{"formula": "platinum chromium oxide PtCr2O6", "sg": "P42/mnm, tetragonal", "xc": "r²SCAN", "V/N [A^3/atom]": 9.9}
{"formula": "Ca16La7ZnSb8O48", "sg": "P1, triclinic", "xc": "r2SCANh", "remark": "the magnetic order is undecided", "total magnetic moment per atom [μB/atom]": 0.01}
{"formula": "Mg2Ga4O2S5Cl2", "sg": "P3m1, trigonal", "case": "(0001) face", "xc": "r2SCAN+rVV10", "remark": "from the mean of two unlike faces; the crystal distorts in a learned potential", "electron affinity (semilocal DFT) [eV]": 5.20, "semilocal ionization energy [eV]": 7.04}
{"formula": "MnTe2O5", "sg": "Pbcn", "xc": "r2SCAN+U", "bulk modulus B [GPa]": 59}
{"formula": "Li2PbW2TeO12", "sg": "P2/c, monoclinic", "xc": "r2SCAN+U", "total magnetic moment per atom [μB/atom]": 0.00}
{"formula": "yttrium nickel germanide YNiGe2", "sg": "Cmcm, orthorhombic", "case": "(131) face", "xc": "PET-MAD", "non-dissociative H2 adsorption energy for structures optimised and evaluated with a machine-learning interatomic potential [eV]": -0.56}
{"formula": "lanthanum cerium tantalum nitride La5CeTaN8", "sg": "Immm, orthorhombic", "xc": "r²SCAN", "V/N [A^3/atom]": 17.7}
{"formula": "AgAu7(SeO3)8", "sg": "P-1, triclinic", "xc": "optB86b-vdW", "V/N [A^3/atom]": 15.6}
{"formula": "tin difluoride (SnF2)", "sg": "Pbcn, orthorhombic", "xc": "r²SCAN", "r2SCAN electronic dielectric constant": 2.75}
{"formula": "tantalum tungsten germanide Ta4WGe3", "sg": "I4/mcm, tetragonal", "case": "(001) face", "xc": "r²SCAN", "surface energy per unit area [J/m2]": 2.05}
{"formula": "yttrium niobium oxide YNb3O6", "sg": "R-3, rhombohedral", "xc": "HSE06", "calculated minimum vertical gap between the valence and conduction bands [eV]": 1.03}
{"formula": "KHfZr2O2N2", "sg": "R3m, rhombohedral", "xc": "r²SCAN", "formation energy [eV/atom]": -2.31}
{"formula": "niobium palladium arsenide NbPdAs8", "sg": "P-31c, trigonal", "xc": "r2SCAN+rVV10", "bulk modulus B [GPa]": 105}
{"formula": "GaTi32O16", "sg": "R3m", "xc": "r2SCAN, for its lowest face", "surface energy [J/m2]": 0.37, "work function [eV]": 4.97}
{"formula": "calcium hafnium tin oxide Ca3HfSnO7", "sg": "Cc, monoclinic", "xc": "r²SCAN", "V/N [A^3/atom]": 13.2}
{"formula": "mercury beryllium telluride HgBe7Te8", "sg": "C2, monoclinic", "xc": "r2SCAN+rVV10", "total magnetic moment per atom [μB/atom]": 0.00}
{"formula": "GdSn2TaV8O28", "sg": "Pc, monoclinic", "xc": "r²SCAN", "shear modulus [GPa]": 30, "modulus of elasticity in tension [GPa]": 67}
{"formula": "tantalum tungsten carbide Ta2WC3", "sg": "P63/mmc, hexagonal", "xc": "HSE06", "calculated band gap [eV]": 0.00}
{"formula": "cadmium beryllium oxide Cd3BeO4", "sg": "Pmn21, orthorhombic", "xc": "r²SCAN", "D_calc [g/cm^3]": 6.46, "energy above the convex hull of competing phases [meV/atom]": 107, "E_coh [eV/atom]": 3.88}
{"formula": "strontium scandium oxide Sr3Sc4O9", "sg": "R3, rhombohedral", "xc": "r²SCAN", "D_calc [g/cm^3]": 4.45, "energy above the convex hull of competing phases [meV/atom]": 39, "E_coh [eV/atom]": 6.47}
{"formula": "lead zinc tin oxide PbZn15Sn16O48", "sg": "R3, rhombohedral", "xc": "r2SCANh", "calculated electronic band gap E_g with SOC included [eV]": 1.64, "D_calc [g/cm^3]": 7.08, "energy above the convex hull of competing phases [meV/atom]": 55}
{"formula": "lanthanum scandium aluminum oxide La3Sc2Al3O12", "sg": "Ia-3d, cubic", "xc": "HSE06", "formation energy [eV/atom]": -3.51}
{"formula": "lanthanum neodymium oxide La5Nd3O12", "sg": "I212121, orthorhombic", "case": "(111) face", "xc": "r²SCAN", "surface energy per unit area [J/m2]": 0.82}
{"formula": "Ca3SiO", "sg": "C2/c, monoclinic", "xc": "r2SCAN+rVV10", "total magnetic moment per atom [μB/atom]": 0.00}
{"formula": "TlScHf2S6", "sg": "P-31m", "xc": "r²SCAN", "total magnetic moment per atom [μB/atom]": 0.00}
{"formula": "Ta3Ga7Al2 intermetallic", "sg": "C2/m, monoclinic", "xc": "r²SCAN", "shear modulus [GPa]": 100, "modulus of elasticity in tension [GPa]": 245}
{"formula": "CsTi9AlSn2Bi4", "sg": "P-6m2", "xc": "r2SCAN+rVV10", "calculated band gap [eV]": 0.00}
{"formula": "tellurium(VI) oxide (TeO3)", "sg": "R-3c, rhombohedral", "xc": "HSE06", "n-type Fermi surface complexity factor N_v*K* from HSE06": 1, "m_e* (HSE06, lightest direction) [m_0]": 0.43, "m_e* (HSE06, heaviest direction) [m_0]": 0.57, "assured electron Fermi-surface complexity factor N_v*K* at the HSE06 level": 1, "assured m*_DOS,e (HSE06) [m_0]": 0.50, "smallest HSE06 direct gap between the first and second conduction bands near the band edge (up to 5 eV) [eV]": 4.76}
{"formula": "AlB2-type MgB2", "sg": "P6/mmm", "case": "(0001) surface", "xc": "r²SCAN", "remark": "on (0001), N next to Mg, H to B", "r2SCAN energy of NH3 fragments coadsorbed on neighboring sites [eV]": -2.35}
{"formula": "indium(I) tetrafluoroborate (InBF4)", "sg": "Pnma, orthorhombic", "case": "(100) face", "xc": "r2SCAN+rVV10", "surface energy per unit area [J/m2]": 0.21}
{"formula": "zinc tin oxide ZnSn2O5", "sg": "Cmcm, orthorhombic", "xc": "HSE06", "V/N [A^3/atom]": 13.0}
{"formula": "Ta3Si", "sg": "P42/n", "xc": "r²SCAN", "formation energy [eV/atom]": -0.48, "measured": "formation enthalpy -154 kJ/mol (298 K)"}